Simulation summary

| Compound | Symmetry | System | Theory | Remark | Ballistic conductance per cross-sectional area (300 K, current along the wire) [×10¹⁵ S/m²] |
|---|---|---|---|---|---|
| Co (cobalt) | P6_3/mmc, hexagonal | isolated [0001] nanowire with a diameter of 0.58 nm, made, 10 atoms per unit cell, competing magnetic state with local moments up to 2.08 μ_B summing to 20.2 μ_B | r2SCAN on rescaled PBEsol geometries | not checked against measurements; a lower magnetic state may have been missed; another spin state competes | 1.54 |